Calculated properties

Formula & System & Theory & Remark & Average bond length around Sc [Å] & Distance from Sc to its closest neighboring atom [Å] & Longest bond distance from Sc to its first coordination shell [Å] & Magnitude of the Sc off-centring from the lattice site [Å] & Mean undoped-host bond length at the substitution site [Å] \\
\hline
Sc-substituted R3m InGaZnO4 (Zn-site fraction 6.25%, dopant density 7.7×10²⁰ cm⁻³) & crystal with Ga and Zn in separate layers, periodic array of neutral dopants, at the undoped r2SCAN lattice, site symmetry 3m & r2SCAN & not checked against measurements & 2.010 & 2.010 & 2.012 & 0.06 & 1.987 \\